Simulation summary

Formula; Symmetry; Case; Theory; Remark; Result
alpha-quartz SiO2; P3221; Zr on Si's site next to Zr on Si's site, net spin 0 μB at charge 0 and 1 μB at charge -1, in a metastable form at charge 0; HSE06 + one-dimensional multiphonon theory; "the same atoms are lower as another defect; the pair isn't bound at some charges; such values missed their lab check badly, and real capture can be far faster"; "direct non-radiative multiphonon capture cross-section for electrons at 300 K, defect initially in charge state 0 6.7e-16 cm²; direct non-radiative multiphonon capture cross-section for electrons at 150 K, defect initially in charge state 0 6.6e-17 cm²; direct non-radiative multiphonon capture cross-section for electrons at 450 K, defect initially in charge state 0 1.8e-15 cm²; direct multiphonon electron capture coefficient at 300 K for the defect in charge state 0 1.1e-08 cm³/s; Ea of the electron capture cross section around 300 K, defect initially in charge state 0 0.07 eV"
m-HfO2; -; complex formed by a substitutional In impurity at the Hf site and interstitial H, total magnetic moment 1 μB for q = -1 and 0 μB for q = -2, metastable configuration at q = -1; DD-r2SCAN + one-dimensional multiphonon theory with HSE06 coupling; "one charge is never the lowest (negative U); the pair isn't bound at some charges; the host also self-traps holes; other routes probably dominate; depends on where the coupling is taken; such values missed their lab check badly, and real capture can be far faster"; σp (direct multiphonon, 300 K, q = -2) 9.8e-19 cm²
monoclinic ZrO2; -; substitutional As impurity at the O site, 3-coordinate O site, mean O–Zr bond length 2.09 Å, spin-only moments 1 μB (charge 0) and 0 μB (charge -1); r2SCAN + one-dimensional multiphonon theory with HSE06 coupling; "it has rearranged away from the named sites; one charge is never the lowest (negative U); the host also self-traps holes; from an extrapolated curve; other routes probably dominate; such values missed their lab check badly, and real capture can be far faster"; σp (direct multiphonon, 300 K, q = -1) 3e-23 cm²
tetragonal TiSrO3; -; substitutional Ru impurity at the Ti site, M_tot = 2 μ_B at q = 0, M_tot = 1 μ_B at q = -1; DD-r2SCAN + one-dimensional multiphonon theory with HSE06 coupling; "the carrier changes its orbital on the way; depends on the cell's size; may include a distortion of the host itself; from an extrapolated curve; other routes probably dominate; such values missed their lab check badly, and real capture can be far faster"; σp (direct multiphonon, 300 K, q = -1) 3e-22 cm²
wurtzite GaN; -; complex formed by a substitutional Ca impurity at the Ga site and a substitutional Cd impurity at the Ga site, total magnetic moment 1 μB for q = -1 and 0 μB for q = -2, metastable configuration at q = -2; r2SCAN + one-dimensional multiphonon theory with HSE06 coupling; "the pair isn't bound at some charges; from an extrapolated curve; other routes probably dominate; such values missed their lab check badly, and real capture can be far faster"; σp (direct multiphonon, 300 K, q = -2) 7.4e-16 cm²
beta-Ga2O3; C2/m; N on O's site next to a vacancy of Ga, on the Ga site with 4 O neighbours at a mean 1.84 Å and the O site with 3 Ga neighbours at a mean 1.87 Å, net spin 2 μB at charge 0 and 1 μB at charge -1; HISS + one-dimensional multiphonon theory with HSE06 coupling; "one charge is never the lowest (negative U); the host also self-traps holes; from an extrapolated curve; other routes probably dominate; such values missed their lab check badly, and real capture can be far faster"; σp (direct multiphonon, 300 K, q = -1) 2.8e-20 cm²
bixbyite In2O3; Ia-3; F on O's site next to a vacancy of In, on the In site with 6 O neighbours at a mean 2.19 Å, net spin 1 μB at charge +1 and 0 μB at charge 0; DD-r2SCAN + one-dimensional multiphonon theory with HSE06 coupling; "one charge is never the lowest (negative U); other routes probably dominate; such values missed their lab check badly, and real capture can be far faster"; direct non-radiative multiphonon capture cross-section for electrons at 300 K, defect initially in charge state +1 3.3e-17 cm²
beta-Si3N4; -; complex formed by a substitutional B impurity at the Si site and a substitutional C impurity at the Si site, total magnetic moment 2 μB for q = +1 and 1 μB for q = 0, metastable configuration at q = 0; HSE06 + one-dimensional multiphonon theory; such values missed their lab check badly, and real capture can be far faster; "σp (direct multiphonon, 300 K, q = 0) 1.3e-14 cm²; σp (direct multiphonon, 150 K, q = 0) 2e-14 cm²; σp (direct multiphonon, 450 K, q = 0) 1e-14 cm²; Cp (300 K, direct multiphonon capture, defect charge q = 0 before capture) 1.6e-07 cm³/s; apparent activation energy Eσ for hole capture at charge 0, from the cross-section near 300 K -0.02 eV"
zinc-blende ZnS; F-43m; P on S's site, net spin 1 μB at charge 0 and 0 μB at charge -1; DD-r2SCAN + one-dimensional multiphonon theory with HSE06 coupling; "from an extrapolated curve; other routes probably dominate; such values missed their lab check badly, and real capture can be far faster"; σp (direct multiphonon, 300 K, q = -1) 1.6e-17 cm²
Si-I; -; complex formed by substitutional Ga and interstitial Mn, M_tot = 5 μ_B at q = +1, M_tot = 4 μ_B at q = 0; HISS + one-dimensional multiphonon theory with HSE06 coupling; "from an extrapolated curve; other routes probably dominate; such values missed their lab check badly, and real capture can be far faster"; direct non-radiative multiphonon capture cross-section for electrons at 300 K, defect initially in charge state +1 2.5e-14 cm²
zinc blende SiGe; F-43m; germanium divacancy, ordered-alloy cell, N↑ − N↓ equivalent to 1 μB with defect charge -1 and 0 μB with defect charge -2; HISS + one-dimensional multiphonon theory with HSE06 coupling; "the same atoms are lower as another defect; from an extrapolated curve; such values missed their lab check badly, and real capture can be far faster"; direct non-radiative multiphonon capture cross-section for electrons at 300 K, defect initially in charge state -1 7.5e-17 cm²
rutile TiO2; P42/mnm; Ga on Ti's site, net spin 1 μB at charge 0 and 0 μB at charge -1; HISS + one-dimensional multiphonon theory with HSE06 coupling; "depends on the cell's size; the host also self-traps holes; from an extrapolated curve; other routes probably dominate; such values missed their lab check badly, and real capture can be far faster"; σp (direct multiphonon, 300 K, q = -1) 6.1e-15 cm²
monoclinic indium gallium zinc oxide (InGaZnO4); P2/m; complex formed by a substitutional N impurity at the O site and a substitutional Sn impurity at the Ga site, ordered cation arrangement, at the O site with 2 Ga and 2 Zn nearest neighbours, mean distance 2.03 Å, net magnetization 1 μB in charge state +1 and 0 μB in charge state 0, metastable structure in charge state 0; DD-r2SCAN + one-dimensional multiphonon theory with HSE06 coupling; "other routes probably dominate; depends on where the coupling is taken; such values missed their lab check badly, and real capture can be far faster"; direct non-radiative multiphonon capture cross-section for electrons at 300 K, defect initially in charge state +1 4.5e-16 cm²
wurtzite ZnO; P63mc; substitutional As impurity at the O site, M_tot = 1 μ_B at q = +4, M_tot = 0 μ_B at q = +3; DD-r2SCAN + one-dimensional multiphonon theory with HSE06 coupling; "it has rearranged away from the named sites; one charge is never the lowest (negative U); the same atoms are lower as another defect; an unsure charge correction; the repulsion is overstated; such values missed their lab check badly, and real capture can be far faster"; σp (direct multiphonon, 300 K, q = +3) 1e-22 cm²
zircon-type HfSiO4; -; substitutional Ti impurity at the Hf site, M_tot = 1 μ_B at q = +1, M_tot = 0 μ_B at q = 0; DD-r2SCAN + one-dimensional multiphonon theory with HSE06 coupling; "the carrier changes its orbital on the way; from an extrapolated curve; such values missed their lab check badly, and real capture can be far faster"; σp (direct multiphonon, 300 K, q = 0) 1.8e-15 cm²
cubic GaAs; -; complex formed by a substitutional Si impurity at the As site and an As monovacancy, total magnetic moment 1 μB for q = -1 and 0 μB for q = -2, metastable configuration at q = -1; HISS + one-dimensional multiphonon theory with HSE06 coupling; "one charge is never the lowest (negative U); the pair isn't bound at some charges; one vibration describes it poorly; such values missed their lab check badly, and real capture can be far faster"; direct non-radiative multiphonon capture cross-section for electrons at 300 K, defect initially in charge state -1 3.4e-15 cm²
cubic GaP; -; substitutional Pt impurity at the Ga site, M_tot = 2 μ_B at q = +1, M_tot = 3 μ_B at q = 0; HSE06 + one-dimensional multiphonon theory; "the spin is unsure; from an extrapolated curve; such values missed their lab check badly, and real capture can be far faster"; "σp (direct multiphonon, 300 K, q = 0) 6.6e-15 cm²; σp (direct multiphonon, 150 K, q = 0) 3.8e-15 cm²; σp (direct multiphonon, 450 K, q = 0) 8.9e-15 cm²; Cp (300 K, direct multiphonon capture, defect charge q = 0 before capture) 9.5e-08 cm³/s; apparent activation energy Eσ for hole capture at charge 0, from the cross-section near 300 K 0.02 eV"
alpha-Al2O3; R-3c; substitutional C impurity at the Al site, M_tot = 0 μ_B at q = +1, M_tot = 1 μ_B at q = 0; HSE06 + one-dimensional multiphonon theory; such values missed their lab check badly, and real capture can be far faster; "σp (direct multiphonon, 300 K, q = 0) 4.1e-21 cm²; σp (direct multiphonon, 150 K, q = 0) 3.2e-21 cm²; σp (direct multiphonon, 450 K, q = 0) 1.2e-20 cm²; Cp (300 K, direct multiphonon capture, defect charge q = 0 before capture) 3.3e-14 cm³/s; apparent activation energy Eσ for hole capture at charge 0, from the cross-section near 300 K 0.04 eV"
HfZrO4; Pc; Sb on Hf's site, net spin 1 μB at charge 0 and 0 μB at charge -1; DD-r2SCAN + one-dimensional multiphonon theory with HSE06 coupling; "one charge is never the lowest (negative U); such values missed their lab check badly, and real capture can be far faster"; direct non-radiative multiphonon capture cross-section for electrons at 300 K, defect initially in charge state 0 3.4e-22 cm²
α-CaF2; -; F monovacancy, M_tot = 0 μ_B at q = +1, M_tot = 1 μ_B at q = 0; DD-r2SCAN + one-dimensional multiphonon theory with HSE06 coupling; "from an extrapolated curve; near or past the s-wave limit, so it only shows fast capture; such values missed their lab check badly, and real capture can be far faster"; direct non-radiative multiphonon capture cross-section for electrons at 300 K, defect initially in charge state +1 3.7e-13 cm²
4H-SiC; -; complex formed by a substitutional Sc impurity at the Si site and a C interstitial, at the k site of Si, total magnetic moment 0 μ_B for q = +3 and 1 μ_B for q = +2; r2SCAN + one-dimensional multiphonon theory with HSE06 coupling; "the same atoms are lower as another defect; one charge is never the lowest (negative U); an unsure charge correction; one charge would lose its carrier to a band; the repulsion is overstated; such values missed their lab check badly, and real capture can be far faster"; σp (direct multiphonon, 300 K, q = +2) 4.2e-23 cm²
A-La2O3; -; substitutional C impurity at the La site, M_tot = 2 μ_B at q = +3, M_tot = 1 μ_B at q = +2; HISS + one-dimensional multiphonon theory with HSE06 coupling; "the same atoms are lower as another defect; the host also self-traps holes; such values missed their lab check badly, and real capture can be far faster"; σp (direct multiphonon, 300 K, q = +2) 2.4e-18 cm²
rhombohedral perovskite AlLaO3; -; substitutional Bi impurity at the Al site, M_tot = 0 μ_B at q = +2, M_tot = 1 μ_B at q = +1; HSE06 + one-dimensional multiphonon theory; "one charge is never the lowest (negative U); other routes probably dominate; such values missed their lab check badly, and real capture can be far faster"; "direct non-radiative multiphonon capture cross-section for electrons at 300 K, defect initially in charge state +2 1.6e-19 cm²; direct non-radiative multiphonon capture cross-section for electrons at 150 K, defect initially in charge state +2 2.2e-19 cm²; direct non-radiative multiphonon capture cross-section for electrons at 450 K, defect initially in charge state +2 1.8e-19 cm²; direct multiphonon electron capture coefficient at 300 K for the defect in charge state +2 2.4e-12 cm³/s; Ea of the electron capture cross section around 300 K, defect initially in charge state +2 0.00 eV"
sinoite (Si2N2O); -; substitutional Sb impurity at the Si site, M_tot = 1 μ_B at q = 0, M_tot = 0 μ_B at q = -1; DD-r2SCAN + one-dimensional multiphonon theory with HSE06 coupling; such values missed their lab check badly, and real capture can be far faster; direct non-radiative multiphonon capture cross-section for electrons at 300 K, defect initially in charge state 0 2.5e-24 cm²
diamond-cubic Ge; Fd-3m; C on Ge's site next to N on Ge's site, net spin 1 μB at charge -2 and 0 μB at charge -3; DD-r2SCAN + one-dimensional multiphonon theory with HSE06 coupling; "it has rearranged away from the named sites; one charge is never the lowest (negative U); depends on the cell's size; such values missed their lab check badly, and real capture can be far faster"; direct non-radiative multiphonon capture cross-section for electrons at 300 K, defect initially in charge state -2 1.2e-16 cm²
rutile GeO2; P42/mnm; substitutional Ni impurity at the Ge site, M_tot = 0 μ_B at q = 0, M_tot = 1 μ_B at q = -1; HSE06 + one-dimensional multiphonon theory; "other routes probably dominate; such values missed their lab check badly, and real capture can be far faster"; "σp (direct multiphonon, 300 K, q = -1) 1e-20 cm²; σp (direct multiphonon, 150 K, q = -1) 2e-20 cm²; σp (direct multiphonon, 450 K, q = -1) 6.8e-21 cm²; Cp (300 K, direct multiphonon capture, defect charge q = -1 before capture) 1.1e-13 cm³/s; apparent activation energy Eσ for hole capture at charge -1, from the cross-section near 300 K -0.03 eV"
2H-AlN; -; substitutional Os impurity at the Al site, M_tot = 3 μ_B at q = -2, M_tot = 2 μ_B at q = -3; HSE06 + one-dimensional multiphonon theory; "depends on where the coupling is taken; such values missed their lab check badly, and real capture can be far faster"; "direct non-radiative multiphonon capture cross-section for electrons at 300 K, defect initially in charge state -2 9.2e-21 cm²; direct non-radiative multiphonon capture cross-section for electrons at 150 K, defect initially in charge state -2 1.1e-22 cm²; direct non-radiative multiphonon capture cross-section for electrons at 450 K, defect initially in charge state -2 6.5e-20 cm²; direct multiphonon electron capture coefficient at 300 K for the defect in charge state -2 2e-13 cm³/s; Ea of the electron capture cross section around 300 K, defect initially in charge state -2 0.14 eV"
rutile SnO2; P42/mnm; Ni on Sn's site, net spin 0 μB at charge 0 and 1 μB at charge -1, in a metastable form at charge -1; HISS + one-dimensional multiphonon theory with HSE06 coupling; "a lower electronic state was found; from an extrapolated curve; depends on where the coupling is taken; such values missed their lab check badly, and real capture can be far faster"; direct non-radiative multiphonon capture cross-section for electrons at 300 K, defect initially in charge state 0 5.7e-21 cm²
zircon-type ZrSiO4; -; interstitial H, total magnetic moment 1 μB for q = 0 and 0 μB for q = -1, metastable configuration at q = 0; HSE06 + one-dimensional multiphonon theory; "one charge is never the lowest (negative U); one vibration describes it poorly; such values missed their lab check badly, and real capture can be far faster"; "direct non-radiative multiphonon capture cross-section for electrons at 300 K, defect initially in charge state 0 1.7e-15 cm²; direct non-radiative multiphonon capture cross-section for electrons at 150 K, defect initially in charge state 0 1.7e-15 cm²; direct non-radiative multiphonon capture cross-section for electrons at 450 K, defect initially in charge state 0 1.9e-15 cm²; direct multiphonon electron capture coefficient at 300 K for the defect in charge state 0 9.5e-09 cm³/s; Ea of the electron capture cross section around 300 K, defect initially in charge state 0 0.01 eV"
cubic Sc2O3; Ia-3; vacancy of O, net spin 0 μB at charge 0 and 1 μB at charge -1; r2SCAN + one-dimensional multiphonon theory with HSE06 coupling; "one charge would lose its carrier to a band; such values missed their lab check badly, and real capture can be far faster"; direct non-radiative multiphonon capture cross-section for electrons at 300 K, defect initially in charge state 0 6.3e-18 cm²